First-principles data

Li₂CS₃ [P2₁/m, No. 11]
functional: r²SCAN+D3(BJ)
calculated density: 1.757 g/cm^3
average nearest-neighbor distance ⟨d_NN⟩: 1.930 angstrom
lattice parameter a: 3.970 angstrom
lattice constant b: 11.21 angstrom
lattice parameter c: 5.271 angstrom
∠(a, c) of the conventional cell: 100.3 °

Be₄Se₃O [P-43m, No. 215], +1% strain applied along the [110] axis
functional: r²SCAN
calculated density: 4.223 g/cm^3
average nearest-neighbor distance ⟨d_NN⟩: 1.947 angstrom
shortest Se–neighbor distance in the first coordination shell: 2.214 angstrom
maximum first-shell bond length around selenium: 2.226 angstrom
mean ε_trans: -0.200 %